DFT results

| crystal | symmetry | functional | remark | mean carrier speed at the Fermi energy [10⁵ m/s] |
|---|---|---|---|---|
| silver indium telluride | R3m, #160 | DFT-PBE | doubtful | 3.271 |